Simulation summary

We ran TASK on r2SCAN geometries on GaSb:Y (F-43m, N_Y = 5.5×10²⁰ cm⁻³, 3.12% of Ga sites) (neutral dopant superlattice, lattice fixed at the undoped r2SCAN+rVV10 value, 3m site, without SOC) (remark: not checked against measurements; another form is close in energy, and other methods may prefer it) and found that its mean energy of the Y d level in the conduction band (above the valence band edge) is 1.41 eV, its bottom of the Y d level in the conduction band (above the valence band edge) is 1.13 eV, its top of the Y d level in the conduction band (above the valence band edge) is 1.52 eV, its filling of the Y d level in the conduction band is 0.0 % and its share on Y of the Y d level in the conduction band is 31 %.